First-principles data

boron-doped wurtzite AlN (8.33% of cation sites), (0001) film, -2% epitaxial strain, one Al44B4N48 SQS supercell / DFT-PBEsol (remark: not checked against measurements) / static relative permittivity εr normal to c at constant strain 8.23 / static dielectric tensor component ε33 at fixed strain 9.87
lanthanum-doped wurtzite GaN (33.3% of cation sites), (0001) film, +1% epitaxial strain, one Ga32La16N48 SQS supercell / DFT-r2SCAN (remark: not checked against measurements) / static relative permittivity εr normal to c at constant strain 17.26 / static dielectric tensor component ε33 at fixed strain 21.65